First-principles data

wurtzite GaN, Mg–Zn complex (Mg$_{Ga}$–Zn$_{Ga}$), charge -1, spin 1/2, about C1 symmetry, nucleus: Ga with 4 N at 1.93 to 1.95 Å, 3.64 Å from the atom with the most spin
functional: r2SCAN on HSE06 geometries
⁶⁹Ga quadrupole coupling constant: -5.38 MHz
local spin population from Voronoi analysis: -0.002 electrons

beta-Ga$_2$O$_3$ (#12), In–Zn complex (In$_{Ga}$–Zn$_{Ga}$), charge 0, spin 1/2, on the Ga site with 4 O at a mean 1.84 Å and the Ga site with 6 O at a mean 2.00 Å, about Cs symmetry, nucleus: Ga with 6 O at 1.88 to 2.10 Å, 4.35 Å from the atom with the most spin, mean of 2 alike
functional: HSE06
remark: the sign means little, as η is near 1
⁶⁹Ga quadrupole coupling constant: -17.4 MHz
η$_Q$: 0.95